[r2SCAN] ordered CoGe0.2Si0.8 in P4/m, (110) slab, 18.1 Å film: surface formation energy = 0.65 J/m²
[N12-SX] RaTe in Fm-3m, (110) slab, 12.6 Å film (remark: doubtful: it includes the strain energy of another functional's geometry): surface formation energy = 0.50 J/m²
[LDA] NpB12 in Fm-3m, (001) slab, 3.7 Å film (remark: doubtful: it includes the strain energy of another functional's geometry): surface formation energy = 4.16 J/m²
[PET-MAD-S 1.6 (machine-learned potential)] CuFrO in Cmcm, (100) slab, 15.2 Å film: surface formation energy = 0.26 J/m²